## self-trapped holes (a peroxide at charge +2) in amorphous InGaZnO4 (cooled at 3 K/ps), mean over sites at the top of the valence band, Fermi level at the conduction band minimum, against the perfect film
DD-PBE0 results
remark: a learned potential made the glass; not checked against measurements, and a related check on crystals missed
defect formation energy E^f[X^q] for q = +2: 4.10 eV

## bare AlN(10-10), etch step SOCl2(g) → Cl (on 1 Al) + SOCl (on 1 Al and 1 N) (SOCl2 breaking its S-Cl bond), 0.93 nm² cell
rev-vdW-DF2//r2SCAN+rVV10 results
remark: not checked against measurements
energy change on forming the product from the separated reactants: -4.51 eV

## gaseous dichlorobis(cyclopentadienyl)zirconium (ZrCp2Cl2), C atom (bonded to H, 2 C and Zr; one of 10 alike), isolated, in vacuum
PBEsol ΔSCF on r2SCAN+rVV10 geometries results
remark: its lab check passed, but lacked some of these elements
binding energy E_b of the carbon 1s level with respect to the vacuum level on a scale anchored to one measured peak: 290.60 eV
C 1s binding energy shift relative to C bonded to 4 H in gas-phase CH4: -0.24 eV

## a-SiO2 (4.1 OH/nm²), reaction O-H* + MoCl5 → O-MoCl4* + HCl at a full inhibitor layer of 1,2,4-triazole (bound by triazole + OH* → C2H2N3* + H2O; 3.4 per nm²), supercell area of 1.45 nm²
r2SCAN+rVV10 results
remark: not checked against measurements; one patch of a glass that a learned potential made; the slab has a lower form
E_TS − E(separated reactants): 2.10 eV
activation barrier from the adsorbed state: 3.61 eV
shift of the transition-state energy by the inhibitor, inhibited less uninhibited surface, each at its best site: 2.51 eV
reaction energy before product desorption, relative to the separated reactants: 0.40 eV
reaction energy from the separated reactants to the separated products: 0.86 eV

## freestanding HfO2 membrane with (001) faces and 6 cation layers, derived from the monoclinic P21/c polymorph, 2×1 cell, bare, doped with 1 Al for Hf and 1 interstitial H per 53 Å² cell, dopants in the middle layers
r2SCAN+rVV10 results
remark: not checked against measurements
Al solution energy with α-Al2O3 and H2O as reactants and monoclinic HfO2 as product: 0.838 eV per Al
magnitude of the doping-induced change in the vacuum-level step: 0.05 eV

## surface reaction Rh(cyclo[CH2CH2CHCHCH2CHCHCH])_ads → Rh_ads + cyclo[CH2CH2CHCHCH2CHCHCH]_ads on Rh(211)
RPBE//rev-vdW-DF2 results
remark: the barrier may be too low, as DFT didn't follow the whole path; DFT didn't follow the whole path
energy barrier for the surface reaction from the adsorbed initial state: 0.84 eV

## amorphous Si3N4 with surface densities of 4.3 NH2 and 4.3 NH per nm², reaction N-H* + MoO2Cl2 → N-MoO2Cl* + HCl at a full inhibitor layer of dichlorodimethylsilane (bound by SiMe2Cl2 + H* → SiC2H6Cl* + HCl; 2.6 per nm²), supercell area of 1.16 nm²
rev-vdW-DF2//r2SCAN+rVV10 results
remark: not checked against measurements; its edge-sharing tetrahedra may be unusually reactive; one patch of a glass that a learned potential made; the slab has a lower form
E_TS − E(separated reactants): 0.67 eV
activation barrier from the adsorbed state: 1.22 eV
reaction energy before product desorption, relative to the separated reactants: 0.26 eV
reaction energy from the separated reactants to the separated products: 0.43 eV

## gas-phase reaction GaF3 + H2O → GaF2(OH) + HF
PBE0-D3(BJ) results
remark: not checked against measurements
ΔH_rxn at 298 K: 13.3 kJ mol⁻¹
ΔS of reaction at T = 298 K and p = 1 bar: 6 J/(mol K)

## isolated system of one neutral argon atom and one neutral potassium atom, different orbitals for different spins, lowest state found
scalar-relativistic r2SCAN results
⟨S²⟩(R = 2.8 Å): 0.75
⟨S²⟩(R = 3 Å): 0.75
⟨S²⟩(R = 3.25 Å): 0.75
⟨S²⟩(R = 3.5 Å): 0.75

## Hf(NH)I(a) → HfNI(a) + H(a) on HfN(100)-Hf/N
harmonic transition-state theory on optB88-vdW//rev-vdW-DF2 results
remark: the same calculation in rev-vdW-DF2 missed its lab check on barriers; the program warned about an electronic state; the barrier may be too low, as DFT didn't follow the whole path
log10(k_f/s⁻¹) at 200 °C: 2.1
log10(k_f/s⁻¹) at 300 °C: 4.0
log10(k_f/s⁻¹) at 400 °C: 5.3
log₁₀(k_−1/s⁻¹), reverse step, per site with θ = 1 for each reacting adsorbate, T = 300 °C: 5.9

## atomic oxygen adsorbed as a layer on Al-terminated Al3Ta(110), A = 1.4 nm²
optB88-vdW//rev-vdW-DF2 results
remark: not checked against measurements; the surface itself rearranges; may be far too high, as forms that rebuild the surface were set aside
average formation energy per adsorbate at a coverage of 21.5 nm⁻², relative to gas-phase O2: -4.37 eV

## HfZrO4 (P21), C on Zr's site, an ordered alloy
DD-RSH-CAM results
remark: a charge may not be stable
trap level E_t − E_v (0/+1): 1.68 eV
donor ionization energy (0/+1): 5.06 eV
trap level E_t − E_v (−3/−2): 5.78 eV
trap depth E_c − E_t (−3/−2): 0.96 eV